Q: What does r²SCAN give for ZnIn2Sn (space group No. 123)?
A: The electric field gradient V_zz at Zn is 2.41 ×10²¹ V/m², the EFG asymmetry parameter η at the Zn site is 0.00, the abs(C_Q) for Zn is 7.10 MHz, the highest ν_NQR(Zn) is 2.13 MHz, the electric field gradient V_zz at In is 6.76 ×10²¹ V/m² and the EFG asymmetry parameter η at the In site is 0.15.

Task: estimate the r²SCAN+rVV10 result for BaSrIrGe (space group No. 160).
Answer: mean interband ε″ (800–2500 nm) 20

Task: estimate the r²SCAN result for Fr3KCd2F9 (space group No. 164).
Answer: density of states at the Fermi level with spin-orbit coupling 0.28 per eV per atom

Task: estimate the r²SCAN result for Cu2PSe3 (space group No. 44).
Answer: reflectance (λ = 450 nm) 32 %, reflectance (λ = 550 nm) 33 %, reflectance (λ = 633 nm) 36 % and reflectance (λ = 650 nm) 36 %

Q: What does r²SCAN give for HfMo2Mn9 (space group No. 8)?
A: The Hf local moment is -0.10 μ_B.

Q: What does r²SCAN+rVV10 give for the 237Np Mössbauer spectrum of CuNpBr6 (space group C2)?
A: The Np isomer shift δ (vs. NpAl2) is -4 mm/s.

Q: What does r²SCAN+rVV10 give for KYCu2Sb2 (space group P-3m1)?
A: The average net Bader charge per K atom is 0.77 e, the average net Bader charge per Y atom is 1.74 e, the average net Bader charge per Cu atom is -0.30 e and the average net Bader charge per Sb atom is -0.96 e.

Q: What does r²SCAN give for CaMgCu2Si2 (space group P-3m1)?
A: The reflectance trough wavelength is 620 nm and the dip reflectance is 31 %.

Q: What does r²SCAN give for Ca2LaTaN4 (space group No. 31)?
A: The r2SCAN band gap without spin-orbit coupling is 2.53 eV.

Task: estimate the HSE result for Cs4TlPu3O12 (space group No. 12).
Answer: calculated min. direct gap 2.31 eV

Task: estimate the r²SCAN result for Zr4Ni3Pd (space group No. 25).
Answer: d_NN(Ni–Ni) 2.65 Å, minimum Zr–Ni interatomic distance 2.69 Å and minimum Zr–Pd interatomic distance 2.71 Å

Task: estimate the r²SCAN result for Sr2Pt8P (space group No. 38).
Answer: calculated electronic band gap E_g with SOC included 0.00 eV